Computed values

1. ThMg2C2 (P-3m1, #164): r2SCAN+rVV10 net spin moment 0.00 μB per atom
2. RbNbOCl4 (C2, #5): HSE06+D3 net spin moment 0.00 μB per atom